Computed values

formula; symmetry; case; theory; frequency below which heat is carried in 100 nm grains (50%) [cm-1]; frequency below which heat is carried in 100 nm grains (90%) [cm-1]
gallium niobate; Pnc2; at 300 K; DFT-r2SCAN; 99; 335
Cr3Mn3O8; C2/m; at 600 K; r2SCAN+U; 100; 263
GdSI; Pmmn; at 300 K; r2SCAN+rVV10; 61; 234
alpha-magnesium antimonide; -; at 300 K; r2SCAN+rVV10; 57; 181
AgInSnSe4; I-4; at 300 K; r2SCAN+rVV10; 30; 58
Al2SrGe2O8; P-3; at 600 K; DFT-r2SCAN; 72; 301
BiCa3P; Pnma; at 300 K; r2SCAN+rVV10; 143; 246
palladium tetrafluoride; Fdd2; at 600 K; DFT-r2SCAN; 56; 171
RbKTl2O2; Cm; at 300 K; DFT-r2SCAN; 36; 103
Y2CaGe4O12; Cmme; at 600 K; DFT-r2SCAN; 66; 331
EuLi2SiO4; P3_121; at 600 K; DFT-r2SCAN; 59; 239
Ba3ZnSb2O9; P63/mmc; at 300 K; DFT-r2SCAN; 81; 361